With optB86b-vdW, we obtain for BaMg2PtSi [I4mm, no. 107] a density of states within about 0.2 eV of the Fermi level of 0.457 states/eV per atom. Calculations on Ba2Bi3 [Immm, no. 71] with LDA (VWN) yield a density of states within about 0.2 eV of the Fermi level of 0.453 states/eV per atom. With DFT-LDA, we obtain for NiSi2 [Pnnm, no. 58] a density of states within about 0.2 eV of the Fermi level of 0.296 states/eV per atom. With vdW-DF2, we obtain for Rh3NiGa2 [P-3m1, no. 164] a density of states within about 0.2 eV of the Fermi level of 0.814 states/eV per atom, a spin polarisation near the Fermi level of -46.19 % and a largest spin moment on one atom of 0.676 μB. Calculations on VPd2Au [P4/mmm] (-0.75% uniaxial strain along [100]) with DFT-LDA yield a density of states within about 0.2 eV of the Fermi level of 0.866 states/eV per atom and a mean Fermi velocity of 4.214 10⁵ m/s. Calculations on TaCrN [P4/nmm] (on the lattice of ZrCrN) with hybrid DFT (HSE06) yield a density of states within about 0.2 eV of the Fermi level of 0.325 states/eV per atom. With AM05, we obtain for Ba3In2Zn [P4/mmm] (on the lattice of Ba3Mg2Zn) a density of states within about 0.2 eV of the Fermi level of 0.796 states/eV per atom. With HISS, we obtain for Ta3Cr [P4/mmm, no. 123] a density of states within about 0.2 eV of the Fermi level of 0.731 states/eV per atom and a mean Fermi velocity of 4.997 10⁵ m/s.